V_O near the HfO2/GaAs(001) interface (Ga-terminated GaAs), 4.4 Å into the amorphous HfO2 from interface 2, the lower cation-terminated (001) face of GaAs against HfO2, at a site bonded to 3 Hf / r2SCAN (remark: one site in one model; one charge is only metastable; the same calculation in HSE06 missed its lab check) / energy of the +1/0 transition level relative to the valence-band edge of GaAs: 1.53 eV
CH3OH on Cp-precovered Ru(0001) (1.3 Cp/nm²), supercell area of 1.59 nm² / optB88-vdW//rev-vdW-DF2 (remark: the same calculation in rev-vdW-DF2 missed its lab check on clean surfaces) / adsorption energy (negative values indicate binding): -0.72 eV
surface step CH3NC(CH2)NCH2* → CH3NC(CH2)N* + CH2* on aluminum/copper-terminated η2-CuAl(001), cell axes b < c < a / RPBE//rev-vdW-DF2 (remark: not checked against measurements) / reaction energy E_rxn, non-interacting separate adsorbates: -0.80 eV
gaseous IrHCpBr(CO) / ωB97X-D3(BJ) / net dipole moment: 5.93 D
3C-SiC (space group F-43m), Fe on Si's site, net spin 2 μB at charge +2 and 1 μB at charge +1 / r2SCAN (remark: the spin is unsure; one charge would lose its carrier to a band) / mass-weighted atomic displacement between the relaxed +2 and +1 charge states: 0.41 amu^½ Å / largest atomic displacement between the +2 and +1 charge states: 0.02 angstrom
amorphous In-Ga-Zn oxide (In:Ga:Zn = 2:1:3), O atom (bonded to 1 In and 2 Ga at 1.83 to 2.20 Å), defect-free, quenched sample 3 / HSE06 on r2SCAN geometries (remark: such values missed their lab check; a learned potential made the glass) / ¹⁷O quadrupole coupling C_Q (eQV_zz/h): 3.82 MHz
amorphous In-Zn oxide (In:Zn = 1:1), O atom (bonded to 1 In and 3 Zn; 2.89 Å from the defect) at an O vacancy with one H 2.3 Å away (charge -1; as H on metal; the missing O was bonded to 1 In and 3 Zn; the metals nearest to the vacant site are In at 1.9 Å, Zn at 2.0 Å, Zn at 2.2 Å, Zn at 2.2 Å and In at 3.0 Å) / r2SCAN (remark: not checked against measurements; a learned potential made the glass; it may ionize in a larger cell; metals trap two of the electrons, and in HSE06 such forms are almost never as stable as charge +1; without the cell's charged background, about 0.2 eV higher per unit of positive charge; with the core hole its sign may differ) / initial-state O 1s core-level binding energy shift relative to the O average in the defect-free film: -0.12 eV / initial-state O 1s core-level shift (CLS) from the same atom's binding energy in the pristine structure: -0.20 eV
the reaction HF* → F* + H* on Si-terminated NbSi2(10-12) precovered with 16.3 F per nm², 1.53 nm² cell / rev-vdW-DF2 (remark: this method missed its lab check on clean surfaces' barriers; the layer has a lower arrangement that the search missed; the barrier may be too high, as the path starts above the reactants' lowest state; the surface itself rearranges; the layer rearranges into a higher form than its reference, and a lower one may exist; may include a further rebuilding of the surface) / apparent activation energy relative to the gas-phase reactant: 0.95 eV / transition-state energy relative to that on the clean surface, both referenced to the gas phase: 1.01 eV
anatase TiO2 co-doped with 1 Pb and 2 Ta on Ti sites per 16 formula units, stress-free P1 structure, lowest-energy arrangement identified, parent anatase axes, a ≤ b / r2SCAN+rVV10 (remark: not checked against measurements; the cell is polar, so this may be a frozen ferroelectric's response; includes local shifts around the defects) / ionic contribution to the polarization based on formal charges: 3.7 μC cm⁻²
gaseous InEt2Cl, name: chlorodiethylindium / G0W0@ωB97X-D3(BJ)//ωB97X-D3(BJ) / EB of occupied level 1 (numbered from the HOMO, degenerate levels grouped): 9.3 eV
rock-salt MgO, vacancy–scandium complex (VMg–ScMg), charge +1, spin 1, about C2v symmetry, nucleus: Sc with 6 O at 2.04 to 2.18 Å, part of the defect, 4.6 Å from the atom with the most spin / r2SCAN on HSE06 geometries (remark: HSE06, which gave the structure, may spread the hole too far) / Voronoi atomic spin population ρ: -0.001 electrons
zircon-type HfSiO4, titanium–aluminum complex (TiHf–AlSi), charge state -1 / r2SCAN / O Bader charge (one atom, 2.9 Å from the defect center): -1.42 e / O Bader charge (one atom, 3.7 Å from the defect center): -1.46 e / O Bader charge (one atom, 3.9 Å from the defect center): -1.45 e / Si Bader charge (one atom, 4.1 Å from the defect center): 3.19 e / Hf Bader charge (one atom, 4.1 Å from the defect center): 2.73 e / average Bader charge of 2 Hf atoms 4.3 Å from the defect center: 2.72 e
Mo2C (space group No. 60), ζ-Fe2N type, a < c < b, tensile σ along [010] only, all other stress components zero / r2SCAN / small-strain Young's modulus: 386 GPa
adsorbate-free GaAs(110), etch step *AsH2 + *AsH → *As + AsH3(g) (AsH3 forming from AsH2 and a neighbouring AsH; once the site has reacted with 3 HBr), cell area 1.35 nm² / r2SCAN+rVV10 (remark: charges from the smooth valence density) / QTAIM charge of the reacting Ga atom in the transition state: 0.76 e / QTAIM charge of the reacting H atom in the transition state: 0.05 e
organosilicate glass (SiCOH) with one methyl group to each Si (modelled as Si22C22O33H66), reaction Si-CH3 + H2S → Si-SH + CH4 of one molecule with one Si-CH3 bond, at one 1.84 Å bond picked as typical, with the attacked Si bonded to O at 1.62, O at 1.63, O at 1.63 and C at 1.84 Å, and the leaving C to 3 H and 1 Si at angles of 111°, 111° and 111° to the bond / r2SCAN on r2SCAN+rVV10 geometries (remark: not checked against measurements; the glass is a bond-switching model) / energy of the pre-reaction complex relative to the gas-phase molecule and the bare glass: 0.00 eV
adsorbate-free monoclinic HfO2(-111), reaction GaEt3 → GaEt2* + Et* (dissociative adsorption), 1.31 nm² supercell / r2SCAN+rVV10 (remark: not checked against measurements) / adsorption energy of the reactant before it reacts (negative values mean binding): -1.89 eV / product energy referenced to the separated reactants: -1.41 eV / energy of reaction from isolated reactants to product, at the best site identified: -1.69 eV